Bi2InO4F (C2/m), (010) surface, 5.1 Å film by vdW-DF-cx => IP 5.37 eV
AlBNP (No. 156), (11-20) slab, 6.3 Å thick film by TPSS => IP 5.27 eV
SrI2 (No. 166), freestanding sheet, N = 3 layers by HSE06+D3 => IP 7.35 eV
CdHg3S2Te2 (R3m), (11-20) surface, 4.4 Å film by HSE06 => IP 5.84 eV
Sn2PtS6 (No. 12), freestanding sheet, layer number N = 1 by rVV10 => IP 6.49 eV
Pt3PdS8 (No. 166), freestanding sheet, N = 2 layers by rev-vdW-DF2 => IP 6.12 eV
AcAt3, (0001) thin film, slab thickness of about 12 Å by PBEsol => IP 5.48 eV
CsBr2 (No. 139), (110) slab, 13.8 Å thick film by HLE17 => IP 7.05 eV
RbLiRhF6 (No. 149), (11-20) slab, 7.9 Å thick film by r2SCAN => IP 7.04 eV
BeZn3Se4 (R3m), (11-20) surface, 7.8 Å film by HISS => IP 6.75 eV
Ca2NH (No. 166), (11-20) slab, 14.1 Å thick film by BEEF-vdW => IP 3.25 eV
YInGaN3, (100) film, about 11 Å thick (on the ordered crystal's own axes) by LDA => IP 6.03 eV
GaAlSeS (No. 156), freestanding sheet, layer number N = 1 by r2SCAN+D3(BJ) (remark: doubtful) => IP 5.73 eV
BiAsS3 (Pnma), (001) surface, 13.0 Å film by r2SCAN+rVV10 => IP 5.61 eV
Al3PAs2 (No. 186), (10-10) slab, 6.9 Å thick film by HSEsol => IP 5.95 eV
KNaZnSe2 (No. 15), (001) slab, 5.4 Å thick film by LDA => IP 4.44 eV
Na2TlPS4 (No. 121), (100) slab, 14.1 Å thick film by r2SCAN+rVV10 => IP 5.93 eV
Hf2Ti2SnS10, sheet by HSE06 => IP 6.91 eV
SrAu2SiSe4 (I222), (010) surface, 19.3 Å film by HSE06 => IP 5.82 eV
In4GaP5 (No. 119), (100) slab, 8.2 Å thick film by vdW-DF2 => IP 5.51 eV
AgZnPS4 (No. 82), (100) slab, 11.3 Å thick film by GAM => IP 6.18 eV
Ce2N2Se (No. 164), (10-11) slab, 9.1 Å thick film by PBEsol => IP 2.70 eV
SrCa4O5 (No. 12), (010) slab, 3.4 Å thick film by HLE16 => IP 4.58 eV
Rb2AuCuTe2 (No. 12), (010) slab, 8.1 Å thick film by LDA => IP 3.42 eV